Calculated properties

FeMn3B2 (Fmm2), ε_biax = -1% in the (001) plane by DFT-r2SCAN => cell parameter a 3.987 Å, b lattice parameter 6.931 Å, c 7.307 Å, density 7.969 g/cm³, average nearest-neighbor distance 2.094 Å, minimum distance from Mn to its nearest neighbors 2.123 Å
ordered Ta0.5Nb0.5Mo4 (Cmmm) by vdW-DF3-opt1 => formation energy -0.09 eV per atom
γ-Ge3N4 (Fd-3m), uniaxial [001] strain of +1% by DFT-HSE06 => density 6.595 g/cm³, average nearest-neighbor distance 1.917 Å, minimum distance from Ge to its nearest neighbors 1.891 Å, maximum distance from Ge to its first-shell neighbors 1.998 Å, average Poisson strain -0.293 % [experimental value: unstrained Ge3N4 (γ, spinel, Fd-3m): density 6.57 g/cm³]
Sr3ZnN (Pm-3m) by DFT-PBEsol => density of states N(E) averaged over approximately EF ± 0.2 eV 0.692 states/eV per atom, G_VRH 25.52 GPa, VRH-averaged elastic modulus E 62.87 GPa, C11 78.34 GPa, C12 19.45 GPa, C44 23.19 GPa
Cu3Si (Pmmm) by DFT (LDA) (remark: doubtful: it includes the strain energy of another functional's geometry) => formation energy -0.03 eV per atom [experimental value: Cu3Si (phase not stated): formation enthalpy -13.6 kJ/mol]
Zr2Nb2VN5 (P3m1), in the unit cell of Ta2Nb2VN5 by DFT-r2SCAN => electron-phonon resistivity at 300 K 34.2 μΩ-cm
In3AlP3Sb (R3m), +3.38% shear strain between [0001] and [11-20] by PET-OMat-S (machine-learned potential) => strain energy 2.417 meV/atom, stress in shear 0.832 GPa
rhombohedral graphite (C) (R-3m), +2% uniaxial strain along [11-20], other dimensions held by GFN1-xTB (tight binding) => wavenumber of the lowest-lying optical phonon at the Brillouin zone centre (negative if imaginary) 774.3 cm⁻¹
TiPt3 (I4/mmm) by DFT-PBEsol => wavenumber of the lowest-lying optical phonon at the Brillouin zone centre (negative if imaginary) 106.2 cm⁻¹
IrAg2CuAl4 (P3m1) by DFT-HSE06 (remark: without LO-TO splitting) => highest phonon wavenumber at q = 0 (without LO–TO splitting) 375 cm⁻¹
InGaPSb (R3m) by MACE-MPA-0 (machine-learned potential) (remark: without LO-TO splitting) => highest phonon wavenumber at q = 0 (without LO–TO splitting) 332 cm⁻¹
Cr5Pt (Cmmm) by DFT-PBEsol (remark: doubtful; without LO-TO splitting) => highest phonon wavenumber at q = 0 (without LO–TO splitting) 300 cm⁻¹
BaVAsO6 (P312) by DFT-PBEsol (remark: without LO-TO splitting) => highest phonon wavenumber at q = 0 (without LO–TO splitting) 714 cm⁻¹
BaAgAl6 (P4/mmm) by r2SCAN+SOC => formation energy -0.19 eV per atom
TaNbSi3As (Cm) by DFT-HSE06 => formation energy -0.18 eV per atom
Pt3SSe2Te3 (P3m1) by MS1 => calculated energy gap 0.00 eV
Hg2B (P-3m1) by DFT-HSE06 => calculated energy gap 0.00 eV
FePt2Cd (P4/mmm) by DFT-HSE06 (remark: without LO-TO splitting) => highest phonon wavenumber at q = 0 (without LO–TO splitting) 238 cm⁻¹
TaGa (Cmcm) by DFT-HSE06 => volume 16.2 Å³ per atom
ordered Mg0.25Hg0.75S (P3m1) by DFT-r2SCAN => volume 25.2 Å³ per atom
C54-TiSi2, -3.6% (001) biaxial strain, out-of-plane dimension fixed by DFT-r2SCAN => density of states N(E) averaged over approximately EF ± 0.2 eV 0.334 states/eV per atom, strain energy 45.50 meV/atom, average in-plane stress (σxx + σyy)/2 (tensile > 0) -16.07 GPa
ZrMn2O6 (P-31m) by DFT-r2SCAN (remark: not the ground state) => volume 10.3 Å³ per atom
ordered Ge0.5Si5.5C (R3m) by OFR2 => density of states N(E) averaged over approximately EF ± 0.4 eV 0.093 states/eV per atom
Cs2KYCl6 (Fm-3m) by PET-OMat-S (machine-learned potential) => volume 36.4 Å³ per atom